First-principles data

HSE run on zinc-blende ZnSe [F-43m], V_{Se}-H_{i} associate (remark: at or just beyond a band edge in HSE06) finished: (3+/+) CTL above the VBM = 0.00 eV, (3+/+) CTL below the CBM = 2.41 eV
r2SCAN+U+rVV10 run on TlMnGe2Cl8 [P-1] finished: layer exfoliation energy = 14.0 meV Å⁻², per-atom exfoliation energy = 55 meV per atom, monolayer ionization energy = 6.91 eV
r²SCAN run on InPS4 [I-4], (001)-oriented surface, half a plane of In termination above 2 S finished: surface energy per unit area = 0.48 J/m2
HSE run on CuGaSeS [I2_12_12_1], Cu_{Ga} defect finished: (-/2-) CTL above the VBM = 0.94 eV, (-/2-) CTL below the CBM = 0.80 eV
HSE run on corundum-type Mg4Ta2O9 [P-3c1], Al on Mg's site, site 4d at 1/3 2/3 0.31 (remark: further charges may be stable) finished: (+/0) CTL above the VBM = 5.35 eV, (+/0) CTL below the CBM = 0.69 eV, (0/-) CTL above the VBM = 5.58 eV, (0/-) CTL below the CBM = 0.46 eV
DD-RSH-CAM run on BaTe2F10 [C2/c], H_{i} defect (remark: further charges may be stable) finished: (+/-) CTL above the VBM = 5.72 eV, (+/-) CTL below the CBM = 3.36 eV
HSE run on Fe2(SeO4)3 [P21/c], (10-1) surface, ending in 3 O over O, Se and O, from the bulk band edges finished: EA = 7.23 eV
r2SCAN+rVV10 run on La4Bi3 [I-43d], neutral La vacancy, La-rich finished: E_f = 1.67 eV